Task: estimate the ωB97X-D3(BJ) result for gaseous Co(SiH3)(CO)⁺ (doublet, cation of: carbonyl(silyl)cobalt).
Answer: zero-point vibrational energy (ZPVE) 0.879 eV, min. harmonic vib. freq. 79 cm⁻¹ and highest normal-mode frequency (harmonic) 2334 cm⁻¹

Task: estimate the ωB97X-D3(BJ) result for gaseous Te(NH2)(NEtMe)⁻ (doublet, anion of: amido(ethylmethylamido)tellurium).
Answer: zero-point vibrational energy (ZPVE) 3.623 eV

Q: What does ωB97X-D3(BJ) give for gaseous MoCl2Br3 (name: tribromodichloromolybdenum)?
A: The zero-point vibrational energy (ZPVE) is 0.158 eV, the min. harmonic vib. freq. is 14 cm⁻¹ and the highest normal-mode frequency (harmonic) is 484 cm⁻¹.

Q: What does ωB97X-D3(BJ) give for gaseous BCl2(OH2)⁺ (singlet, cation of: aquadichloroboron)?
A: The zero-point vibrational energy (ZPVE) is 0.893 eV, the min. harmonic vib. freq. is 266 cm⁻¹ and the highest normal-mode frequency (harmonic) is 3760 cm⁻¹.

Q: What does ωB97X-D3(BJ) give for gaseous CoEt(CO)3⁺ (doublet, cation of: tricarbonyl(ethyl)cobalt)?
A: The zero-point vibrational energy (ZPVE) is 2.444 eV.

Q: What does ωB97X-D3(BJ) give for gaseous SnEt4 (name: tetraethyltin)?
A: The zero-point vibrational energy (ZPVE) is 7.111 eV.

Task: estimate the ωB97X-D3(BJ) result for gaseous CH2=CMeCOOMe⁻ (doublet, anion of: methyl methacrylate) (remark: the ion is at best metastable).
Answer: zero-point vibrational energy (ZPVE) 3.248 eV

Task: estimate the ωB97X-D3(BJ) result for gaseous HfHF3⁺ (doublet, cation of: trifluorohydridohafnium).
Answer: zero-point vibrational energy (ZPVE) 0.218 eV, min. harmonic vib. freq. 75 cm⁻¹ and highest normal-mode frequency (harmonic) 743 cm⁻¹

Q: What does ωB97X-D3(BJ) give for gaseous GeF2Br⁻ (singlet, anion of: bromodifluorogermyl radical)?
A: The zero-point vibrational energy (ZPVE) is 0.120 eV.

Q: What does ωB97X-D3(BJ) give for gaseous YF3⁻ (doublet, anion of: yttrium trifluoride)?
A: The zero-point vibrational energy (ZPVE) is 0.120 eV.

Q: What does ωB97X-D3(BJ) give for gaseous Ru(Me-amd)2⁺ (doublet, cation of: bis(N,N'-dimethylacetamidinato)ruthenium) (remark: a ground state's spin is unsure)?
A: The zero-point vibrational energy (ZPVE) is 7.227 eV.

Q: What does ωB97X-D3(BJ) give for gaseous Ru(NMe2)⁻ (triplet, anion of: (dimethylamido)ruthenium)?
A: The zero-point vibrational energy (ZPVE) is 2.172 eV.